Computed values

Formula; Symmetry; Theory; Real part of the dielectric constant at a wavelength of 633 nm; Im(ε) at 633 nm
ordered Ba0.5Sr0.5Zn; P4/mmm, tetragonal; DFT-r2SCAN; -7.3; 12
Sr2Pd3Al4Ge; P-4m2; DFT-r2SCAN; -14; 19